First-principles data

compound	space group	case	method	remark	result
TaC	Fm-3m	free-standing 2.23 nm thick (100) film, 10 atomic layers, 300 K, current along [011]	RPBE on rescaled r2SCAN geometries	not checked against measurements	width-normalized ballistic conductance 28.9 G₀/nm; conductance per unit cross-section in the ballistic limit 0.997 ×10¹⁵ S/m²; ballistic conductance per unit area normalised by its bulk value 0.942; relative conductivity σ/σ_bulk (constant-τ approximation, same τ for both) 0.857
amorphous InGaZnO4 of low density (4.75 g/cm³)	-	metal with a share of the trapped electrons at an O vacancy holding one H (charge -1; with two electrons trapped on metals)	HSE06 ΔSCF on r2SCAN geometries	not checked against measurements; a learned potential made the glass; without the cell's charged background, about 0.2 eV higher per unit of positive charge; most sites may ionize in a larger cell; some sites aren't minima in HSE06; some sites include a lasting rearrangement of the glass; most sites are probably less stable than at charge +1	ΔE_B(In 3d) relative to the In average in the defect-free film (mean of 30 sites where the atom is In) -0.66 eV; lowest shift in In 3d core-electron binding energy (ΔCEBE) among 30 indium sites, measured from the indium mean in the defect-free film -1.47 eV; In 3d chemical shift with respect to the average In 3d binding energy in the defect-free film, highest of 30 sites where that atom is indium 0.11 eV; average In 3d binding energy shift of the 10 In atoms coordinated by 3 O, with respect to the In average in the defect-free film -0.71 eV
Si–Si bond-breaking reaction of NH4⁺/F⁻ with SiH(OH)2-SiH3, a cluster model for silicon, in water	-	3 additional explicit water molecules, 1 M preassociated etchant, associative pathway	LC-ωPBE-D3(BJ)/SMD//B3LYP-D4	this method missed its lab check; the change with temperature is unreliable	log10 of the per-bond transition state theory rate in s⁻¹ at 80 °C with 1 M preformed etchant complex 1.1
amorphous indium-zinc oxide (5:1 In:Zn)	-	In atom (bonded to 6 O; 3.92 Å from the defect) at an O vacancy holding one H (charge +1; as H on metal; the missing O was bonded to 2 In and 2 Zn; nearest metals Zn at 1.9 Å, In at 2.2 Å, In at 2.3 Å, Zn at 2.7 Å and In at 3.8 Å)	LAK on r2SCAN geometries	such values missed their lab check, which had only other elements; a learned potential made the glass	¹¹⁵In NMR quadrupolar coupling parameter C_Q 158 MHz
Si2N2O	Cmc21	Ni on Si's site, charge 0, spin 2, about C1 symmetry, nucleus: Si with 1 O at 1.61 Å and 3 N at 1.71 to 1.75 Å, 3.09 Å from the atom with the most spin	DD-PBE0 on HSE06 geometries	the isotropic part lacks core polarization	A_iso(²⁹Si) 6.49 MHz; ²⁹Si dipolar hyperfine coupling T (A∥ = a_iso + 2T) -0.26 MHz
Mg3CdTe4	P-43m	Zn on Cd's site, an ordered alloy	r2SCAN+rVV10	-	Q_Bader(Zn), q = 0 0.64 e
reaction Ni(acac)2* → Ni(acac)* + acac* on Ni/Si-terminated NiSi(111) precovered with 2.6 H per nm²	-	1.54 nm² cell, acac: acetylacetonate	optB88-vdW//rev-vdW-DF2	the same calculation in rev-vdW-DF2 missed its lab check on clean surfaces' barriers; the layer rearranges into a higher form than its reference, and a lower one may exist; the path may rise further; only an estimate, as no saddle converged; DFT didn't follow the whole path	E_a from the adsorbed reactant 0.69 eV; transition-state energy referenced to the vapor-phase reactant -1.91 eV
amorphous indium-zinc oxide (1:1 In:Zn)	-	O atom (bonded to 3 In and 1 Zn; 3.65 Å from the defect) at interstitial H (charge -1; as a hydroxyl; nearest metals In at 2.5 Å, In at 2.7 Å, In at 2.8 Å, In at 2.8 Å and In at 3.1 Å)	HSE06 on r2SCAN geometries	such values missed their lab check; a learned potential made the glass; it may ionize in a larger cell; metals trap two of the electrons, and in HSE06 such forms are almost never as stable as charge +1; the sign means little, as η is near 1	nuclear quadrupole coupling constant C_Q of ¹⁷O -1.85 MHz
hydroxylated (1-102)-oriented α-Al2O3 slab with 4.1 singly coordinated and 4.1 bridging OH groups per nm²	-	surface O atom (bonded to 2 H and Al; donating an H bond to F, donating an H bond to O; 0.1 Å above the adsorbate-free surface's top heavy atom) beside reacted HF (split into F (on Al) and H (on O)), areal coverage of 0.82 per square nanometer	r2SCAN+rVV10	other products may be lower	length of the shortest oxygen–hydrogen bond 0.98 angstrom; longest O-H bond distance 1.01 angstrom; internuclear distance of the oxygen-aluminum bond 1.89 angstrom; H···O distance as donor D in D–H···O 1.62 angstrom; H···F distance as donor D in D–H···F 1.79 angstrom
amorphous gallium-zinc oxide (2:1 Ga:Zn)	-	O atom (bonded to 2 Ga and 1 Zn; to 2 Ga and 2 Zn without the defect; 3.59 Å from the defect) at an O vacancy with one H 2.5 Å away (charge -1; as H on metal; the missing O was bonded to 2 Ga and 2 Zn; the metals nearest to the vacant site are Zn at 1.6 Å, Ga at 2.1 Å, Ga at 2.2 Å, Zn at 2.4 Å and Ga at 3.6 Å)	HSE06 on r2SCAN geometries	such values missed their lab check; a learned potential made the glass; metals trap two of the electrons	nuclear quadrupole coupling constant C_Q of ¹⁷O -2.67 MHz
gas-phase dissociative ionization e⁻ + Fe(acac) → Fe⁺ + acac + 2 e⁻	-	acac: acetylacetonato	CCSD(T)//ωB97X-D3(BJ)	not checked against measurements; a ground state's spin is unsure	minimum energy thermochemically required for the reaction at 0 K 11.44 eV
surface reaction H2O* → OH* + H* on the (211) face of rhodium at an initial methylcyclopentadienyl (MeCp) coverage of 1.7 nm⁻²	-	1.78 nm² surface supercell	RPBE//rev-vdW-DF2	not checked against measurements; the layer rearranges into a lower form than its reference; the layer has a lower arrangement that the search missed	reaction energy at infinite separation of the adsorbed species -0.72 eV
zircon (ZrSiO4)	-	Y–N complex (YZr–NO), most stable geometry for each charge state	DFT (r2SCAN)	the pair may not be bound; not checked against measurements	relaxation volume for q = -1, E_F at the VBM 11.0 Å^3; ΔV_rel (q = -1, E_F = E_C) 6.6 Å^3
LiF (100)	-	top Li atom (originally bonded to 5 F) carrying 1 CH3COO (the surface has 1 F fewer), surface unit cell of 1.18 nm²	r2SCAN+rVV10	-	Bader net atomic charge (NAC) of Li 0.91 e; total Bader charge on the ligands -0.91 e; outward displacement Δz of the lithium atom -0.01 angstrom; minimum bond length of the Li atom to the surface 1.92 angstrom; number of bonds still linking the Li atom to the surface 4
α-cristobalite SiO2(101) with 4.9 single silanols per nm²	-	band of the Si-O stretch of OH bonded to Si (mixed with the bend of OH bonded to Si; motion of the slab's own bonds; 5 modes per cell) at the reacting site before the step O-H* + GaMe3 → O-GaMe2* + CH4, 1.6 nm² cell	DFT-PBEsol	-	average interatomic distance in the bonds that stretch 1.641 angstrom
4H-silicon carbide	-	vacancy–S complex (VSi–SC), 4H polytype, charge +1, spin 3/2, on the hexagonal site of Si and the quasi-cubic site of C, about Cs symmetry, nucleus: Si with 4 C at 1.84 to 1.89 Å, 1.84 Å from the atom with the most spin	hybrid DFT (HSE06)	a state with opposed spins is lower; the ground state is unsure; the isotropic part lacks core polarization	A_iso(²⁹Si) 11.2 MHz; ²⁹Si dipolar hyperfine coupling T (A∥ = a_iso + 2T) 0.26 MHz
Ru(0001), with a full layer of H in fcc hollows	-	recoil ejection of Ru from the surface, Ru given 8.639 eV along the outward surface normal, 9 Ru-Ru and 3 Ru-H bonds to the rest of the surface, Δz = 1.04 Å below the highest atom, 1.01 nm² cell, 0 K, single run	r2SCAN molecular dynamics	-	peak magnitude of the restoring force acting on the Ru recoil 3.07 eV/Å; upward displacement of the Ru atom at maximum force 2.24 angstrom; θ_exit (from the surface normal, as the Ru comes clear) 1 degrees; in-plane kinetic energy of Ru on leaving the surface 0.00 eV; E_kin of the slab at the instant the ejected Ru clears the surface 0.21 eV; displacement of the most displaced slab atom as the ruthenium atom clears the surface 0.26 angstrom
MoSi2	I4/mmm	Fe on Mo's site, rich limits set by the pure elements or spontaneous vacancies, ignoring other compounds	RPBE on r2SCAN geometries	not checked against measurements; may not be converged with the cell's size	solution energy of Fe under Mo-rich conditions, relative to bulk Fe 1.35 eV; solution energy of Fe under Si-rich conditions, relative to bulk Fe -0.03 eV
amorphous In-Ga-Zn oxide (In:Ga:Zn = 3:2:1)	-	O atom (of those within 4 Å) whose 1s level changes most at an O vacancy holding one H (charge -1; with two electrons trapped on metals)	LAK ΔSCF on r2SCAN geometries	not checked against measurements; a learned potential made the glass; most sites may ionize in a larger cell; some sites include a lasting rearrangement of the glass; most sites are probably less stable than at charge +1	1-sigma scatter of the oxygen 1s core-electron binding energy shift (ΔCEBE) across 32 sites 0.49 eV
interstitial Zr in amorphous TaB2	-	relaxed from the largest voids, site-averaged	PBEsol on r2SCAN geometries	not checked against measurements; a learned potential made the glass	solution energy with bulk zirconium as the reference state -0.85 eV
amorphous In-Ga-Zn oxide (In:Ga:Zn = 1:3:6)	-	O atom (bonded to 1 In and 3 Zn; 3.98 Å from the defect) at an O vacancy holding two H (charge +2; as one H on metal and a hydroxyl; the missing O was bonded to 2 Ga and 1 Zn; nearest metals Ga at 1.8 Å, Ga at 1.9 Å, Zn at 2.6 Å, Zn at 3.2 Å and Ga at 3.4 Å)	LAK on r2SCAN geometries	such values missed their lab check; a learned potential made the glass	nuclear quadrupole coupling constant C_Q of ¹⁷O 2.06 MHz
a free-standing (110) film of 8 cation layers cut from tetragonal (P42/nmc) HfO2	-	indexed on a 3.6 × 3.6 × 5.2 Å cell, in-plane lattice relaxed, with areas as cut, bare	LDA on r2SCAN+rVV10 geometries	not checked against measurements	vacuum-level difference ΔE_vac between the two sides (absolute value) 0.08 eV
HfSiO4	I41/amd	Si on Hf's site next to Si on Hf's site, charge +2, spin 1, about C1 symmetry, nucleus: O with 1 Si at 1.70 Å and 1 Hf at 2.36 Å, with the most spin	r2SCAN on HSE06 geometries	-	eQV_zz/h at the ¹⁷O nucleus -13.6 MHz; local spin population from Voronoi analysis 0.829 electrons
O-site F in amorphous Ga-Zn mixed oxide ([Ga]:[Zn] = 1:1)	-	in place of an O atom that had two Ga neighbors at 1.86 and 1.87 Å and one Zn neighbor at 1.93 Å	DD-PBE0	a learned potential made the glass; not checked against measurements; one site in one model	energy of the oxygen vacancy filling reaction with half a molecule of F2 (defect charge 0 unfilled and +1 filled, Fermi level at the conduction band minimum, negative if favoured) -3.34 eV; energy of the oxygen vacancy filling reaction with half a molecule of F2 (defect charge +2 unfilled and +1 filled, Fermi level at the conduction band minimum, negative if favoured) -5.63 eV